First-principles data

Crystal; Symmetry; System; Theory; Remark; Result
tetragonal VCo2Ga3; P4/mmm, no. 123; (1 1 0) face, 7.9 Å film; PBEsol; -; electron work function 4.66 eV
monoclinic PbCdI4; C2/m, no. 12; -; r2SCAN+D3(BJ); -; calculated E_g (direct) 2.891 eV
tetragonal KCdAs; P4/nmm, no. 129; (1 0 0) face, 4.5 Å film; HSE06; -; E_surf 0.35 J/m2
tetragonal Ni3Co4Ru; P4/mmm, no. 123; -; SOGGA; -; total magnetic moment per atom 0.93 μ_B/atom
tetragonal ZrTi2Fe3; P4/mmm, no. 123; -; SevenNet-l3i5 (machine-learned potential); -; B_0 163 GPa
orthorhombic V4Ru8GaSi3; Pmmm, no. 47; -; MACE-MPA-0 (machine-learned potential); -; atomic volume 13.2 Å³/atom
tetragonal NbSiSb; P4/nmm, no. 129; (1 0 1) face, 6.6 Å film; HSE06; -; density of states within about 0.2 eV of the Fermi energy 0.634 states/eV per atom
trigonal Cd6S2Se3Te; P31m, no. 157; neutral missing Cd atom (next to 2 S, 1 Se and 1 Te), 36-atom cell; PBEsol; -; "calculated widest gap in the density of states around E_F 0.798 eV; calculated energy separation between the highest filled and lowest empty states 0.000 eV"
hexagonal SrPtIn; P-62m, no. 189; -; r2SCAN; -; ΔH_f -0.85 eV atom⁻¹
cubic Ta3Al2C; P4132, no. 213; substitutional Na on the Al site, 1 in 8; PBEsol; -; substitutional energy 3.20 eV
hexagonal LaScNiP2; P63mc, no. 186; (10-10) face, 10.4 Å film; r2SCAN+rVV10; -; electron work function 3.21 eV
tetragonal TiAu8; I4/mmm, no. 139; -; HISS; -; density of states within about 0.4 eV of the Fermi energy 0.445 states/eV per atom
monoclinic V6SiC3; P21/m, no. 11; substitutional Bi on the Si site, 1 in 4; r2SCAN+SOC; -; density of states within about 0.4 eV of the Fermi energy 0.653 states/eV per atom
orthorhombic Rb3TaS2Se2; Fmm2, no. 42; neutral Xe interstitial, 32-atom cell, from the pure elements; PBEsol; -; E_f 1.73 eV
Sr2Cu4SnGe3; P-4m2; neutral Cu vacancy (site 2 of 3), 30-atom cell, from the pure elements; OFR2; doubtful: it includes the strain energy of another functional's geometry; E_f 0.99 eV
beta-strontium carbodiimide; R-3m, no. 166; (10-10) face, 5.7 Å film; PET-MAD-S 1.6 (machine-learned potential); -; E_surf 1.19 J/m2
hexagonal RhZn2Ga; P63/mmc, no. 194; -; GAM; -; calculated energy band gap 0.00 eV
TiNbCo4Al2; P-4m2; Zr substituting for Ti, 1 in 4; r2SCAN; -; density of states within about 0.4 eV of the Fermi energy 0.766 states/eV per atom
BSeS; P-1; Sb substituting for Se, 1 in 12; LDA; doubtful: it includes the strain energy of another functional's geometry; substitutional energy 1.31 eV
monoclinic AlNbO4; C2/m; Ir substituting for Nb, 16.7% Ir; BEEF-vdW; -; "total spin magnetic moment of the cell 2.002 μB; largest atomic spin magnetic moment 1.031 μB"
monoclinic Au3Cu8; C2/m, no. 12; neutral missing Au atom (next to 12 Cu), 33-atom cell, Au-rich; PBEsol; -; E_f 1.72 eV
Ti3AgCu4; Pmm2; neutral Ag vacancy, 32-atom cell; r2SCAN; -; density of states within about 0.4 eV of the Fermi energy 0.797 states/eV per atom
monoclinic MgCd2Te3; Cm, no. 8; neutral missing Cd atom (site 1 of 4), 36-atom cell, from the pure elements; r2SCAN; -; E_f 3.11 eV
rhombohedral ordered Sn0.5Ge0.5Se0.5Te0.5; R3m, no. 160; (0 1 0) face, 8.3 Å film; HISS; doubtful: it includes the strain energy of another functional's geometry; E_surf 0.15 J/m2
CuZn2Al; I4/mmm; neutral Zn vacancy, 36-atom cell, from the pure elements; MACE-MPA-0 (machine-learned potential); -; E_f 0.27 eV
orthorhombic ordered Ba0.5Sr0.5Al2S4; C222, no. 21; -; vdW-DF2; -; "harmonic average of the effective mass of holes over crystal directions 1.019 m₀; alloy formation enthalpy from the Cccm parent compounds BaAl2S4 and SrAl2S4 1.975 meV atom⁻¹"
InSb5Te9; Cm; sheet, 2 layers; r2SCAN+D3(BJ); doubtful; electron affinity χ 4.68 eV
orthorhombic La2Ir2Ni; Immm, no. 71; (1 0 0) face, 4.3 Å film; r2SCAN; -; "average nearest-neighbor distance 2.569 Å; film thickness (nucleus to nucleus) 2.899 Å; separation of the closest pair of atoms 2.375 Å"
rhombohedral Pt4Ag; R-3m, no. 166; (10-11) face, 4.8 Å film; PBEsol; -; E_surf 1.94 J/m2
orthorhombic YAuGe; Cmcm, no. 63; -; r2SCAN; -; density of states within about 0.4 eV of the Fermi energy 0.367 states/eV per atom
ordered BiSbS1.5Se1.5; -; two-dimensional crystal; HSE12s; doubtful; electron affinity χ 4.65 eV
rhombohedral Ba2Pd6CuP; R-3m, no. 166; substitutional Ag on the Cu site, 1 in 4; PET-OMat-S (machine-learned potential); -; substitutional energy 0.55 eV